unsupported (101) nanosheet comprising 12 cationic layers of orthorhombic Pca21-HfO2, polar axis [001], adsorbed species: OH⁻ (positive face) and H⁺ (negative face), 1 each per 36 Å² by r²SCAN+rVV10 (remark: not checked against measurements) -> mean cation Bader charge in cation layer 1 (counted from the polarization's positive face) 2.60 e, mean cation Bader charge in cation layer 2 (counted from the polarization's positive face) 2.65 e, mean cation Bader charge in cation layer 3 (counted from the polarization's positive face) 2.67 e, mean cation Bader charge in cation layer 4 (counted from the polarization's positive face) 2.66 e, mean cation Bader charge in cation layer 5 (counted from the polarization's positive face) 2.66 e, mean cation Bader charge in cation layer 6 (counted from the polarization's positive face) 2.66 e